Calculations on P4/mmm TaRu(101) on C2/c Nb2O5(100) with r2SCAN+rVV10 with HSE06 band edges (remark: this method failed a lab check: a barrier's change between two metals on one substrate) yield an electron barrier height of 0.29 eV and a hole barrier height of 3.82 eV.
With r2SCAN+rVV10, we obtain for the R-3m AgScO2(0001)/Pna21 BeSiN2(100) interface a work of separation per unit area of 1.53 J/m^2, a d_min (film–substrate) of 2.11 Å and a potential step due to the interface dipole of -0.62 eV.
With r2SCAN with HSE06 band edges, we obtain for a NiSb/AlGaN2(10-10) Schottky junction (remark: this method failed its lab check) an electron barrier height of 2.23 eV and a hole barrier height of 1.95 eV.
Calculations on interfacial Be occupying the Ga site at the Pt(001)/GaAs(001) contact (areal density 1.56 × 10¹⁴ cm⁻²) with HSE06 (remark: a nearly equal site gives another shift; a lone dopant may differ; an idealized interface; the same calculation in r2SCAN failed its lab check on Si and Ge) yield a relative energy (Ga site in bulk-like GaAs vs. main interface site) of 0.57 eV, a relative energy ΔE at the substitutional Ga site in the third atomic layer of GaAs (main interface site taken as zero) of 0.04 eV and a relative energy when substituting for Ga in the first GaAs atomic layer (main interface site = 0) of 0.00 eV.